Crystal, Symmetry, Method, Theoretical energy gap [eV]
hexagonal Nb₉As₄S₈, P-62m, B3LYP, 0.0
monoclinic Y₂HfO₅, C2/c, HSE06, 5.2
hexagonal KCdP, P6₃/mmc, HSE06, 1.0
BCN, Pm, r2SCAN+rVV10, 0.7
KCuIn2O4, P-3m1, HSEsol, 1.8
monoclinic LiGdGe₂₈Te₆Se₂₄, Pm, HSE06, 0.8
orthorhombic lead palladium oxide (PbPdO₂), Imma, HSE06, 0.8
orthorhombic NiGa₁₆Sn₇O₄₀, Pmm2, r2SCANh, 2.6
monoclinic Cs₂CuAlCl₆, C2/c, HSE06, 4.8
hexagonal MoBe₂, P6₃/mmc, r2SCAN, 0.0
monoclinic ScAg₃Hg₂, P2₁/m, r2SCAN, 0.0
monoclinic MgCd₂Te₃, Cc, HSE06, 2.1